Computed values

Sr3Co2TiO9 in C2
functional: r2SCAN+U
N(E_F): 0.088 per eV per atom

C15H19N in P-1
functional: r2SCAN+rVV10
energy above the convex hull: 134 meV per atom
atomization energy per atom: 4.76 eV atom⁻¹
density ρ: 1.23 g cm⁻³

FePd3Pt2 in #65
functional: r²SCAN
mean atoms-in-molecules (AIM) basin volume for Fe: 10.1 Å^3
mean atoms-in-molecules (AIM) basin volume for Pd: 14.6 Å^3
mean atoms-in-molecules (AIM) basin volume for Pt: 17.1 Å^3

TaMo in #129
functional: r²SCAN
B_0: 238 GPa

Sc6GeAs3S2 in #12
functional: r²SCAN
optical absorption per unit volume of a small spherical particle in water between 400 and 700 nm: 14 μm²/μm³
optical absorption per unit volume of a small spherical particle in water between 700 and 1350 nm: 7.2 μm²/μm³

La6RhPd5 in #71
functional: r²SCAN
average volume per atom: 24.4 Å^3/atom

Y2S in P-3m1
functional: r2SCAN+rVV10
imaginary part of the dielectric constant due to interband transitions at 0.5 eV: 36
imaginary part of the dielectric constant due to interband transitions at 0.75 eV: 39
imaginary part of the dielectric constant due to interband transitions at 1 eV: 39
imaginary part of the dielectric constant due to interband transitions at 1.25 eV: 27
imaginary part of the dielectric constant due to interband transitions at 1.5 eV: 17
imaginary part of the dielectric constant due to interband transitions at 2 eV: 12

La3CoO7 in #63
functional: r2SCAN+U
oxygen 2p occupation number per atom: 4.7
barycentre of the filled part of the O 2p band referenced to the Fermi energy: -1.81 eV

PdAgZn2 in #225
functional: r²SCAN
B_0: 135 GPa

PdThTe2 in P3m1
functional: r2SCAN+rVV10
m_e* in the ab plane: 0.62 mₑ
electron effective mass m_e* along the c direction: 1.6 mₑ

KCrSe2 in #166
functional: r²SCAN
mean local plus induced spin moment per Cr atom: 3 μ_B

SrGa4Sn4 in P42/nmc
functional: r²SCAN
mean atoms-in-molecules (AIM) basin volume for Sr: 21.3 Å^3
mean atoms-in-molecules (AIM) basin volume for Ga: 21.5 Å^3
mean atoms-in-molecules (AIM) basin volume for Sn: 29.1 Å^3

CeBiSe2F2 in #166
functional: r2SCAN shifted to the HSE06 gap
RI at 589 nm (polarization ⊥ c): 2.70
RI at 589 nm (along c): 2.77

ordered Mg0.5Zn0.5Au in #123
functional: r²SCAN
imaginary part of the dielectric constant due to interband transitions at 3 eV: 4.0
imaginary part of the dielectric constant due to interband transitions at 5 eV: 2.9

Sc2CoNiAl4 in #38
functional: r²SCAN
unscreened plasma frequency: 3.87 eV
v_F,rms: 3.84 ×10⁵ m/s
figure of merit ρ_0λ: 13.8 ×10⁻¹⁶ Ω m²
minimum unscreened plasma frequency: 3.19 eV
plasma frequency along the direction where it is highest: 4.51 eV
ρ_0λ along the best axis: 10.9 ×10⁻¹⁶ Ω m²

Sr4GaSb4 in #137
functional: HSE
calculated E_gap with SO coupling: 0.00 eV